Computed values

compound	symmetry	system	method	remark	result
MgCdHgZnSe4	Pm, no. 6	-	DFT (r2SCAN)	without LO-TO splitting	highest-frequency Γ mode without LO–TO splitting 285 cm^-1
NaCa4B3N6	Im-3m	-	SG4	-	average electron effective mass 0.39 m_0
Ga3AlPAs3	R3m, no. 160	-	PET-OMAD-S (machine-learned potential)	-	volume 22.1 Å³ per atom
Ir2B3	P63/mmc, no. 194	-	DFT (r2SCAN)	-	heat of formation -0.15 eV per atom
orthorhombic LaYO3	Pnma, no. 62	+2.4% equibiaxial strain in (001), other strain components zero	G0W0+BSE	doubtful	binding energy of the lowest Q = 0 exciton 0.753 eV; optical gap (lowest bright exciton) 6.309 eV; RI at 589 nm (incl. excitons) 2.028
Cu2ZnCdV2O8	C2/m, no. 12	-	DFT (r2SCAN)	-	density 5.434 g/cc; average nearest-neighbor distance ⟨dNN⟩ 1.818 Å; a 8.790 Å; lattice parameter b 5.804 Å; cell parameter along the c axis 6.407 Å; conventional unit-cell parameter β 90.34 °
Ti2NiAu	P4mm, no. 99	-	hybrid DFT (HSE06)	-	elastic-constant Debye temperature TD 353.8 K
RhAgCu4	F-43m, no. 216	-	PET-MAD-S 1.6 (machine-learned potential)	-	lowest zone-center optical phonon frequency (negative if imaginary) 53.22 cm^-1
SrAg2PbCl6	R-3, no. 148	-	DFT (LDA)	-	average electron effective mass 0.70 m_0
ZrPtZn	P-62m, no. 189	at the lattice parameters of ZrPtAl	DFT-PBEsol	-	density of states within about 0.2 eV of the Fermi energy 0.699 states/eV per atom
Sr3CaAu	Pm-3m, no. 221	-	MACE-MPA-0 (machine-learned potential)	-	B0 19 GPa
Nb6VZn	I4/mmm, no. 139	-	DFT (r2SCAN)	-	density 8.203 g/cc; average nearest-neighbor distance ⟨dNN⟩ 2.787 Å; a 4.629 Å; cell parameter along the c axis 12.73 Å; mean bond length between the V site and its 8 nearest neighbours 2.786 Å